Calculated properties

## Pd (001)/TiO2 (101) (rutile type) interface
r2SCAN+rVV10 results
remark: this method failed a lab check: a work of adhesion's change between two substrates
work of separation: 1.34 J m⁻²
work of adhesion W_ad (at most 2γ_metal): 1.34 J m⁻²
contact angle: 111 °

## P63/mmc C(0001) on Ccce AuSn4(001)
r2SCAN+rVV10 results
work of separation: 0.28 J m⁻²
d_min (film–substrate): 3.49 Å
ΔΦ (C relative to AuSn4): 0.17 eV

## film of Pmc2_1 AlGaN2 (010) [wurtzite (10-10)] on I4/mmm Sr4As2O (001)
r2SCAN+rVV10 results
work of separation: 1.75 J m⁻²
d_min (film–substrate): 2.43 Å
interface dipole Δ: 2.10 eV

## I41/a BaMoO4(001) on F-43m CdS(100)
r2SCAN+rVV10 results
work of separation: 0.76 J m⁻²
d_min (film–substrate): 2.41 Å
interface dipole Δ: -0.55 eV

## film of I4/mcm Hf2Ge (112) on F-43m BeSe (110)
r2SCAN+rVV10 results
remark: this method failed a lab check: work of separation
work of separation: 1.79 J m⁻²

## Fd-3m Ge(100) on P-42m AgIn5Se8(001)
r2SCAN+rVV10 results
work of separation: 0.66 J m⁻²
d_min (film–substrate): 2.36 Å
interface dipole Δ: -0.81 eV

## Ni(111) on In2O3(0001) (corundum structure)
r2SCAN+rVV10 results
remark: this method failed a lab check: a work of adhesion's change between two substrates
work of separation: 1.50 J m⁻²
work of adhesion W_ad (at most 2γ_metal): 1.50 J m⁻²
contact angle: 113 °

## Au (111)/MnP-type PtSi (210) interface
r2SCAN+rVV10 results
work of separation: 2.29 J m⁻²
work of adhesion W_ad (at most 2γ_metal): 2.29 J m⁻²
interfacial spacing d: 1.70 Å

## film of R-3m NaYS2 (10-11) on I4/mmm Bi2O2Se (101)
r2SCAN+rVV10 results
work of separation: 0.55 J m⁻²
d_min (film–substrate): 2.26 Å
interface dipole Δ: -0.18 eV

## film of P6_3cm GdInO3 (10-10) on P2_1/c As2Se3 (010)
r2SCAN+rVV10 results
work of separation: 0.43 J m⁻²
d_min (film–substrate): 2.76 Å
interface dipole Δ: 0.03 eV

## film of P6_3/mmc Re (10-11) on I23 Bi12GeO20 (110)
r2SCAN+rVV10 results
remark: this method failed a lab check: work of separation
work of separation: 2.43 J m⁻²

## film of F-43m AlAs (110) on I-42d CdSnP2 (110)
r2SCAN+rVV10 results
work of separation: 1.81 J m⁻²
closest approach of atoms across the junction: 2.34 Å
interface dipole Δ: 0.01 eV

## I-42d CuAlSe2(101) on P-43m Cu3TaTe4(110)
r2SCAN+rVV10 results
work of separation: 0.60 J m⁻²
d_min (film–substrate): 2.28 Å
interface dipole Δ: 0.88 eV

## RuAl (110)/calcite-type MgCO3 (10−14) interface
r2SCAN+rVV10 results
remark: this method failed its lab check
work of separation: 0.55 J m⁻²
work of adhesion W_ad (at most 2γ_metal): 0.55 J m⁻²
contact angle: 143 °

## NiAl (110)/B-terminated rhombohedral MoB2-type MoB2 (0001) interface
r2SCAN+rVV10 results
work of separation: 3.35 J m⁻²
work of adhesion W_ad (at most 2γ_metal): 3.35 J m⁻²
contact angle: 47 °
interfacial spacing d: 1.81 Å

## Fm-3m LaS(100) on P63/m Si3N4(10-10)
r2SCAN+rVV10 results
remark: this method failed a lab check: work of separation
work of separation: 2.07 J m⁻²

## film of P6_3/mmc La (0001) on Pbcm PbO (100)
r2SCAN+rVV10 results
remark: this method failed a lab check: work of separation
work of separation: 0.77 J m⁻²

## Pmn21 WTe2(001) on I-42d CuGaS2(101)
r2SCAN+rVV10 results
remark: this method failed a lab check: work of separation
work of separation: 0.26 J m⁻²

## film of R3m GeTe (11-20) on P-4m2 InGaAs2 (100) [zincblende (110)]
r2SCAN+rVV10 results
work of separation: 0.55 J m⁻²
d_min (film–substrate): 2.54 Å
interface dipole Δ: 0.35 eV

## film of P2_1/m V2O5 (001) on I4/mmm Th2N2Te (101)
r2SCAN+rVV10 results
work of separation: 0.93 J m⁻²
d_min (film–substrate): 2.45 Å
interface dipole Δ: 3.67 eV

## P42/mnm RuO2(110) on F-43m InSb(110)
r2SCAN+rVV10 results
remark: this method failed a lab check: work of separation
work of separation: 1.25 J m⁻²

## film of Fm-3m LuS (100) on Pmc2_1 AlGaN2 (100) [wurtzite (11-20)]
r2SCAN+rVV10 results
remark: this method failed a lab check: work of separation
work of separation: 2.33 J m⁻²

## P41212 Ti5Si4(100) on P42/mnm TiO2(110)
r2SCAN+rVV10 results
remark: this method failed a lab check: work of separation
work of separation: 2.31 J m⁻²

## film of F-43m AlSb (110) on I4/mmm XeF2 (101)
r2SCAN+rVV10 results
work of separation: 2.48 J m⁻²
d_min (film–substrate): 1.65 Å
interface dipole Δ: -1.10 eV

## Pb (111)/ζ-Fe2N-type W2C (101) interface
r2SCAN+rVV10 results
work of separation: 2.07 J m⁻²
work of adhesion W_ad (at most 2γ_metal): 0.93 J m⁻²
contact angle: 0 °
interfacial spacing d: 2.17 Å

## Fm-3m Al(100) on P42/mnm GeO2(100)
r2SCAN+rVV10 results
remark: this method failed a lab check: work of separation
work of separation: 3.13 J m⁻²

## I-42d AgGaS2(101) on I-42d AgAlTe2(101)
r2SCAN+rVV10 results
work of separation: 0.66 J m⁻²
d_min (film–substrate): 2.32 Å
interface dipole Δ: -0.06 eV

## film of P4/mmm MnPt (110) on P2_1/m MoTe2 (001)
r2SCAN+rVV10 results
work of separation: 1.31 J m⁻²
d_min (film–substrate): 2.62 Å
ΔΦ (MnPt relative to MoTe2): -0.25 eV

## V (110)/MoN-terminated δ-MoN-type MoN (11−20) interface
r2SCAN+rVV10 results
remark: this method failed its lab check
work of separation: 5.16 J m⁻²
work of adhesion W_ad (at most 2γ_metal): 5.16 J m⁻²
contact angle: 40 °

## P-6m2 WC(11-20) on Pnma Ca2GeO4(010)
r2SCAN+rVV10 results
remark: this method failed a lab check: work of separation
work of separation: 1.69 J m⁻²

## film of Pnma PtSi (101) on P-4m2 AlInP2 (112) [zincblende (110)]
r2SCAN+rVV10 results
remark: this method failed a lab check: work of separation
work of separation: 1.70 J m⁻²

## Fd-3m YPt2(100) on P63/mmc LaSeF(10-10)
r2SCAN+rVV10 results
remark: this method failed a lab check: work of separation
work of separation: 1.37 J m⁻²